DFT results

Os(0001) at 400 °C and 100 Pa
functional: VASP (RPBE)
lowest energy of exchange with the subsurface layer: 0.00 eV
activation energy for O + H: 1.48 eV
barrier to reaction between OH and H: 0.95 eV
log10 of the surface cleaning time in seconds: 1.07

−1%-strained Pt/Ru(0001) surface at 1 Pa and 25 °C
functional: our DFT code (PBE)
lowest energy of exchange with the subsurface layer: 0.52 eV
activation energy for O + H: 0.66 eV
log10 of the surface cleaning time in seconds: -1.15